Simulation summary

crystalline MoTaC₂ on a-ZrO₂, with 2 O/nm² at the interface was studied in r²SCAN (remark: a learned potential made the glass; this method failed its lab check), where its EWF equals 4.816 eV. Within r2SCAN+rVV10 with HSE06 band edges, LaBi(100) (Fm-3m) deposited on Y₂GeO₅(10-1) (C2/c) (remark: this method failed a lab check: a barrier's change between two metals on one substrate) is found to have an n-SBH of 1.09 eV and a p-SBH of 4.77 eV. a film of BiTi₈O₇(010) (Cmmm) on RuAl₂(001) (Fddd) was studied in r2SCAN+rVV10, where its shortest interatomic distance across the interface equals 2.39 angstrom and its dipole potential step across the interface equals -1.31 eV. Within r2SCAN+rVV10, a film of Tc(0001) (P6₃/mmc) on Bi₂GeTe₄(0001) (R-3m) (remark: this method failed a lab check: work of separation) is found to have an interface separation energy of 1.68 J/m^2. Within r2SCAN+rVV10 with HSE06 band edges, Fdd2 Au2O3(010) on P21/m In6S7(101) is found to have a ΔEv (film relative to the substrate) of -1.70 eV and a ΔEc (film relative to the substrate) of 0.10 eV. Within r2SCAN+rVV10, a film of Te(10-10) (P3₁21) on BaZrO₃(100) (Pm-3m) is found to have an interface separation energy of 0.44 J/m^2, a shortest interatomic distance across the interface of 2.71 angstrom and a dipole potential step across the interface of 0.31 eV. Within r2SCAN+rVV10, a film of BaMg₂Bi₂(0001) (P-3m1) on AlSb(110) (F-43m) is found to have an interface separation energy of 0.65 J/m^2, a shortest interatomic distance across the interface of 2.73 angstrom and a dipole potential step across the interface of -0.79 eV. S segregated on the Si site at the C49-TiSi₂(021)/Si(110) contact interface (1.19·10¹⁴ at./cm²) was studied in r²SCAN (remark: another sort of site lies lower; an idealized interface; this method failed its lab check), where its barrier height for electrons (ΦB,n) equals 0.40 eV and its φB,p equals 0.38 eV.